Simulation summary

According to rev-vdW-DF2, SnReS4 (P3m1) (at 1.5 GPa) has a change in volume of -3.682 %.

At the PBEsol level, Sn$_{2}$GeSi (P-4m2) (pressure: 6 GPa) shows a change in volume of -8.232 %.